When the reaction Ru(chd)(CO)3* + O* → Ru(cyclo[CH2CHCHCHCHCH])(CO)3* + OH* on Ru(10-15) precovered with 5.9 O per nm² (1.69 nm² cell, chd: 1,3-cyclohexadiene) is calculated with optB88-vdW//rev-vdW-DF2 (remark: the same calculation in rev-vdW-DF2 missed its lab check on clean surfaces' barriers; the layer rearranges into a higher form than its reference, and a lower one may exist; the search may have missed a lower arrangement of the layer; it binds differently on the clean surface; the clean surface's cell may differ in width), the change in transition-state energy from the clean surface, with both energies relative to the gas is 2.00 eV.